DFT results

compound  symmetry  system  theory  m_Ca at the TS [μ_B]  relaxation volume at the saddle point [Å3]  nearest calcium-tantalum distance at the transition state [angstrom]  nearest calcium-aluminum distance at the transition state [angstrom]
Ta2AlC  P63/mmc  Ca migration by the vacancy mechanism, starting from Ca on Al's site and a vacancy of Al, whose lowest pair has Ca moved to Ta's site  r²SCAN  0  12.4  2.88  3.01